Calculated properties

DFT (LDA) run on zinc-blende cadmium selenide, under uniaxial strain of +3% in the [110] direction, other dimensions fixed finished: calculated E_gap = 0.26 eV [measured: unstrained CdSe (zincblende, F-43m): band gap = 1.7 eV (300 K)]
DD-RSH-CAM run on trigonal Al2InSc3N6 (P-3m1), constrained to the Sc3GaAl2N6 lattice finished: calculated E_gap = 2.64 eV
HSEsol run on monoclinic K2SbBr5 (C2) finished: calculated E_gap = 2.46 eV
DFT (LDA) run on tetragonal ordered Hf0.5Ti0.5Au (P4mm), (001) plane strained biaxially by -1.5% finished: calculated E_gap = 0.00 eV
DFT-HSE06 run on cubic GaRbH4 (F-43m), constrained to the CsGaH4 lattice finished: calculated E_gap = 6.01 eV
DFT (LDA) run on PdPtAl4 (P4/mmm) finished: calculated E_gap = 0.00 eV
DFT-HSE06 run on orthorhombic ordered InP0.2As0.2Sb0.6 (Imm2) finished: calculated E_gap = 0.30 eV
DFT-r2SCAN run on orthorhombic Ge2N2O (Imm2), +1.6% biaxial (001) strain at constant perpendicular cell length finished: calculated E_gap = 2.88 eV